First-principles data

Q: What does HSE06 hybrid DFT give for the silver gallium tin selenide AgGaSnSe4 (space group I-4)?
A: The calculated band gap is 1.85 eV.
Experimentally, AgGaSnSe4 (tetragonal) has a band gap of 1.7 eV.

Task: estimate the GW (G0W0@r2SCAN) result for H2KP (space group Imm2).
Answer: calculated band gap 4.34 eV

Q: What does HSE06 hybrid DFT give for the niobium vanadium oxide NbVO5 (space group Cmcm)?
A: The calculated band gap is 2.38 eV.

Task: estimate the r2SCAN meta-GGA result for AgCrGeS4 (space group Imma).
Answer: calculated band gap 0.49 eV

Q: What does TASK give for Li2P2S6 (space group C2/m)?
A: The calculated band gap is 2.57 eV.

Task: estimate the r2SCAN+rVV10 result for H3Mg2O6Sb (space group Cm).
Answer: calculated band gap 4.22 eV

Q: What does HSE06 hybrid DFT give for GePb7S8 (space group P213)?
A: The calculated band gap is 1.66 eV.

Task: estimate the HSE06 hybrid DFT result for BrCuSeZn (space group Pmmn).
Answer: calculated band gap 1.29 eV

Task: estimate the r2SCAN+rVV10 result for the lead tin bromide PbSn2Br6 (space group C2/m).
Answer: calculated band gap 2.51 eV

Task: estimate the r2SCAN meta-GGA result for CdZnGe2O6 (space group R3).
Answer: calculated band gap 2.71 eV

Q: What does HSE06 hybrid DFT give for As3Cu2P (space group R-3)?
A: The calculated band gap is 0.00 eV.

Q: What does HSE06 hybrid DFT give for BrIPd (space group P21/c)?
A: The calculated band gap is 1.61 eV.

Task: estimate the HSE06 hybrid DFT result for the potassium aluminum bromide KAlBr4 (space group P212121).
Answer: calculated band gap 5.58 eV

Q: What does r2SCAN meta-GGA give for AsPPd (space group P213)?
A: The calculated band gap is 0.00 eV.
As measured, AsPPd (phase not stated) has a band gap of 0.45 eV.

Q: What does HSE06 hybrid DFT give for ZnBe4S5 (space group C2)?
A: The calculated band gap is 4.10 eV.

Q: What does r2SCAN+rVV10 give for the potassium lithium aluminum arsenide K2LiAlAs2 (space group Pmmn)?
A: The calculated band gap is 0.71 eV.

Task: estimate the HSE06 hybrid DFT result for IPZr (space group R-3m).
Answer: calculated band gap 1.06 eV

Q: What does GW (G0W0@r2SCAN) give for the magnesium cadmium selenide MgCd3Se4 (space group I-42m) (start: r²SCAN)?
A: The calculated band gap is 2.33 eV.

Q: What does HSE06 hybrid DFT give for the barium zinc vanadium oxide BaZnV2O7 (space group P21/c)?
A: The calculated band gap is 4.71 eV.

Task: estimate the r2SCAN meta-GGA result for the zinc zirconium nitride ZnZrN2 (space group P63/mmc).
Answer: calculated band gap 1.31 eV

Task: estimate the HSE06 hybrid DFT result for KBeCl3 (space group R32).
Answer: calculated band gap 6.66 eV

Task: estimate the r2SCAN meta-GGA result for NaCa2Mg5Pd2 intermetallic (space group P4/mbm).
Answer: calculated band gap 0.00 eV

Task: estimate the GW (G0W0@r2SCAN) result for the cesium strontium phosphide Cs2SrP6 (space group P6/m) (start: r²SCAN).
Answer: calculated band gap 1.77 eV

Task: estimate the r2SCAN meta-GGA result for Ca2Hg3Zn2F10 (space group P-1).
Answer: calculated band gap 2.54 eV

Q: What does HSE06 hybrid DFT give for LiInI2 (space group P63/mmc)?
A: The calculated band gap is 1.82 eV.

Task: estimate the HSE06 hybrid DFT result for the tin tungsten oxide SnWO4 (space group P2/c).
Answer: calculated band gap 3.10 eV
In the lab, SnWO4 (β, P213) shows an optical gap of 2.91 eV (powder, microcubes).

Q: What does r2SCAN+rVV10 give for BNaO7P2 (space group Aem2)?
A: The calculated band gap is 6.54 eV.

Q: What does r2SCAN+rVV10 give for Na3SbTe3 (space group P213)?
A: The calculated band gap is 1.74 eV.

Task: estimate the HSE06 hybrid DFT result for BiBr2Cl (space group C2/m).
Answer: calculated band gap 3.60 eV

Task: estimate the r2SCAN meta-GGA result for Ca4PtO6 (space group R-3c).
Answer: calculated band gap 2.86 eV

Task: estimate the G0W0 with spin-orbit coupling result for the calcium zinc tin phosphide CaZnSn2P4 (space group I-4).
Answer: calculated band gap 1.51 eV

Q: What does HSE06 hybrid DFT give for brannerite-type MgO6V2?
A: The calculated band gap is 4.05 eV.